Simulation summary

Crystal; System; Method; Remark; ΔE_ads (negative for stable adsorption) [eV]; Shift in adsorption energy vs. the clean surface (positive if weaker) [eV]
NO adsorbed on Ru(0001) precovered with 4.9 C2H5 per nm²; 1.02 nm² cell; r2SCAN+rVV10//rev-vdW-DF2; "the same calculation in rev-vdW-DF2 missed its lab check on clean surfaces; the layer has a lower arrangement that the search missed; the search may have missed a lower arrangement of the layer"; -3.03; -0.13